r²SCAN gives Li2MnZr6Cl15 [#139] a 3d orbital population per Mn atom (occupied states) of 5.9, a Mn 3d-band center vs. VBM (occupied states) of -1.37 eV, a 4d orbital population per Zr atom (occupied states) of 2.8, a Zr 4d-band center vs. VBM (occupied states) of -2.82 eV, a 3p orbital population per Cl atom (occupied states) of 5.4 and a Cl 3p-band center vs. VBM (occupied states) of -4.52 eV.
r2SCAN shifted to the HSE06 gap gives Nb9O21(PO4) [#5] a refractive index in the long-wavelength limit of 2.15, a high-frequency dielectric constant of 4.61, an index of refraction n for 589 nm light of 2.22, a zero-frequency electronic birefringence Δn(0) of 0.033, a Δn at 589 nm of 0.035 and an Abbe number Vd of 22.
r²SCAN predicts that Pd3CuAu [#15] has an ωp of 4.84 eV, an RMS Fermi velocity of 4.33 ×10⁵ m/s, a ρ0 × λ of 11.2 ×10⁻¹⁶ Ω m², a min. plasma freq. of 3.85 eV, a maximum plasma frequency of 5.42 eV and a ρλ along the most favorable axis of 7.76 ×10⁻¹⁶ Ω m².
r²SCAN predicts that NH4Ho(SO4)2·H2O [#14] has a nearest-neighbour H–O distance of 0.97 Å, a nearest-neighbour N–H distance of 1.02 Å, a nearest-neighbour S–O distance of 1.46 Å and a nearest-neighbour Ho–O distance of 2.27 Å.